Computed values

With PBE0-D3(BJ)//ωB97X-D3(BJ), we obtain for the gas-phase dissociative ionization e⁻ + InF3(NHMe2) → InF2(NHMe2) + F⁺ + 2 e⁻ (remark: not checked against measurements) a thermochemical threshold at 0 K of 22.10 eV. With r²SCAN-D4//ωB97X-D3(BJ), we obtain for electron-attachment-induced C₂H₄ loss from gas-phase TiF₄(C₂H₄) giving TiF₄⁻ (remark: not checked against measurements) a thermochemical threshold at 0 K of -0.98 eV.